Simulation summary

compound & space group & method & remark & result \\
\hline
monoclinic aluminum niobate & - & HSE06 & or more & largest principal electron effective mass (HSE06) 50 m₀ \\
Hf$_8$ON$_2$ & No. 12 & r2SCAN & - & calculated energy gap 0.00 eV \\